First-principles data

nickel germanide (NiGe) (C2/m); RPA@r²SCAN; energy relative to the P213 phase: -33.54 meV/atom